Computed values

With PBEsol, we obtain for trigonal GaBNP (P3m1, No. 156) ((0001) in-plane biaxial strain of +3%, no out-of-plane cell relaxation) an elastic strain energy of 25.87 meV per atom and an average of the two in-plane principal stresses (tension taken as positive) of 11.23 GPa.
Calculations on L12 ScPt3 (uniaxial strain ε = +1.5% along [001]) with PET-MAD-S 1.6 (machine-learned potential) yield an elastic strain energy of 1.853 meV per atom and a σ_uniaxial (tensile > 0) of 2.439 GPa.
Calculations on tetragonal B2NP (P-4m2, No. 115) (uniaxial strain ε = +0.5% along [001]) with GFN1-xTB (tight binding) yield an elastic strain energy of 0.272 meV per atom and a σ_uniaxial (tensile > 0) of 1.961 GPa.
Calculations on wurtzite ZnO (P63mc) (-2% uniaxial strain along [0001]) with PET-OMAD-S+D3(BJ) (machine-learned potential) yield an elastic strain energy of 2.055 meV per atom and a σ_uniaxial (tensile > 0) of -2.656 GPa.